rutile VO2 by HSE12s (remark: doubtful) → calculated E_g 1.01 eV [measured: VO2 (monoclinic): band gap = 0.6 eV (semiconducting phase, approximate value)]
Ag5Si (P-62m) by DFT-HSE06 → calculated E_g 0.00 eV